DFT results

| Compound | Space group | Functional | G0W0 electron density-of-states effective mass [mₑ] |
|---|---|---|---|
| KNbS₂ | R3m, #160 | G0W0 from r2SCAN, with spin-orbit coupling where it matters, at 300 K | 3.66 |